First-principles data

RPBE ΔSCF on r2SCAN+rVV10 geometries run on clean (100)-oriented TiN surface, F atom (bonded to C; one of 4 alike) of intact adsorbed hexafluorobutadiene, coverage 0.86 per nm² (remark: not checked against measurements; partly dissociated, with a bond stretched by over 18%; at best metastable, as a reacted form is lower) finished: ΔEB(F 1s) + Φ(adsorbate-free surface), relative to the average over 4 F bonded to C in gaseous C4F6 = -4.64 eV
r2SCAN ΔSCF on r2SCAN+rVV10 geometries run on TiO2(001) (anatase, hydroxylated, terminal OH at 4.7 nm⁻²), F atom (bonded to Mo; F-Mo 1.83 Å; one of 2 alike) of intact adsorbed MoF6, coverage 0.78 per nm² (remark: not checked against measurements; the real surface's full reconstruction is left out; at best metastable, as a reacted form is lower) finished: EB(F 1s) − EB(F 1s, F bonded to Mo in MoF6 gas) = -2.11 eV, initial-state term of ΔEB(F 1s) relative to F attached to Mo in MoF6 gas = -0.58 eV, final-state component ΔE_final of the F 1s shift from F bonded to Mo in MoF6 gas = -1.53 eV
r2SCAN ΔSCF on r2SCAN+rVV10 geometries run on pristine α-Al2O3(0001), F atom (bonded to Ti, and to Al of the surface; one of 3 alike) of intact adsorbed TiF4, coverage 0.73 per nm² (remark: not checked against measurements; partly dissociated, with a bond stretched by over 18%) finished: EB(F 1s) − EB(F 1s, F bonded to Ti in TiF4 gas) = -1.64 eV, initial-state term of ΔEB(F 1s) relative to F attached to Ti in TiF4 gas = -0.85 eV, final-state component ΔE_final of the F 1s shift from F bonded to Ti in TiF4 gas = -0.79 eV
PBEsol ΔSCF on r2SCAN+rVV10 geometries run on clean Ge(100)-p(2×2) surface with asymmetric dimers, F atom (in F4W; bonded to W; F-W 1.93 Å; one of 2 alike) of the adsorbed product of the step WF5* → WF4* + F* (earlier: WF6 dissociates at its bond to F), coverage 0.78 per nm² (remark: not checked against measurements; the product may have lower forms; less sure, as electrons probably drifted into a level that the hole pulls down) finished: EB(F 1s) − EB(F 1s, F bonded to W in WF6 gas) = -4.69 eV
PBEsol ΔSCF on r2SCAN+rVV10 geometries run on am-HfO2 with a surface F concentration of 6.7 at./nm², F atom (bonded to Cl; F-Cl 1.65 Å) of intact adsorbed ClF3, coverage 0.84 per nm² (remark: not checked against measurements; one small patch, and a learned potential made the glass; the surface is metastable, as it has a lower form; partly dissociated, with a bond stretched by over 18%; at best metastable, as a reacted form is lower; less sure, as electrons probably drifted into a level that the hole pulls down) finished: F 1s XPS chemical shift with respect to the F atom of gas-phase ClF3 that is bound to Cl and lies 1.71 Å from its non-hydrogen neighbour = -1.04 eV